r²SCAN gives rhombohedral BaSiF₆ [R-3] (remark: doubtful: two programs disagree under PBEsol) a median energy of optical transitions of 18.11 eV.